Computed values

| compound | case | functional | remark | principal ⁶⁹Ga hyperfine value (smallest in size) [MHz] | principal ⁶⁹Ga hyperfine value (middle in size) [MHz] | principal ⁶⁹Ga hyperfine value (largest in size) [MHz] |
|---|---|---|---|---|---|---|
| monoclinic Ga2O3 | (Be_Ga + Li_i) complex, charge +1, spin 1/2, on the Ga site with 4 O at a mean 1.84 Å, about Cs symmetry, nucleus: Ga with 4 O at 1.82 to 1.89 Å, 4.25 Å from the atom with the most spin, mean of 2 alike | HSE06 hybrid DFT | the isotropic part lacks core polarization | -4.07 | -6.95 | -7.42 |